First-principles data

1. tetragonal Rb₂TlZn₂F₇ (I4/mmm, #139): r2SCAN minimum Zn–F interatomic distance 2.01 angstrom, minimum Rb–F interatomic distance 2.83 angstrom, minimum Tl–F interatomic distance 2.92 angstrom
2. GdZn12 (I4/mmm): r2SCAN bulk modulus 94 GPa
3. BaGe5 (Imma): r2SCAN volume-normalized absorption cross section of a small nanosphere in water (400–700 nm) 9.0 μm²/μm³, volume-normalized absorption cross section of a small nanosphere in water (700–1350 nm) 2.9 μm²/μm³
4. monoclinic CaPd₃Al (Cm, #8): r2SCAN ΔHf -0.73 eV/atom
5. cubic PtZnSn (F4̄3m, #216): r2SCAN unscreened Drude plasma energy 8.10 eV, lowest bulk plasmon energy 14.66 eV, LSPR quality factor −ε′/ε″ (λ = 633 nm) 3.1, solar absorptivity of the opaque material 23 %, T_vis of a 10 nm film 57 %, ⟨ε2^inter⟩ (800–2500 nm) 22
6. tetragonal Sc₅MgIr₄ (P4/mmm, #123): r2SCAN electric field gradient Vzz at Mg 1.18 ×10²¹ V/m², magnesium electric field gradient (EFG) asymmetry parameter 0.00, size of the Mg NMR quadrupolar coupling CQ 5.65 MHz, highest pure quadrupole resonance frequency of magnesium 1.70 MHz
7. monoclinic Rb₂Pr₂PaSe₆ (C2/m, #12): r²SCAN+rVV10 net magnetisation without the 4f contribution 1 μB per formula unit, μ₀M (excl. 4f moments) 0.030 T
8. orthorhombic SrPd₆Ag₆ (Immm, #71): r2SCAN Im ε_inter at ħω = 3 eV 9.7, Im ε_inter at ħω = 5 eV 4.5
9. Sc3BC3 (Cmcm): r2SCAN theoretical density 3.50 g/cc
10. monoclinic KNa₃Rh₂O₆ (C2/m, #12): r2SCAN V/N 11.9 Å³ per atom
11. monoclinic BaPd₂Bi₂ (P2₁/m, #11): r²SCAN+rVV10 electric field gradient Vzz at Ba 2.17 ×10²¹ V/m², barium electric field gradient (EFG) asymmetry parameter 0.50, size of the Ba NMR quadrupolar coupling CQ 12.4 MHz, highest pure quadrupole resonance frequency of barium 6.43 MHz
12. Ca4AlTi3Si4O19F (P-1): r2SCAN electron effective mass 2.20 m0
13. monoclinic RbUOBr₄ (C2/m, #12): r²SCAN+rVV10 ΔHf -2.08 eV/atom
14. hexagonal CaAlAsO (P6₃mc, #186): r2SCAN ΔE(VB1–VB2) 0.00 eV
15. hexagonal Ag₂GaAl₃ (P6₃/mmc, #194): r2SCAN resistivity × MFP, worst axis 19.7 ×10⁻¹⁶ Ω m²
16. tetragonal Na₂ZnGeSe₄ (I4̄, #82): r²SCAN+rVV10 minimum Ge–Se interatomic distance 2.36 angstrom, minimum Zn–Se interatomic distance 2.43 angstrom, minimum Na–Se interatomic distance 2.83 angstrom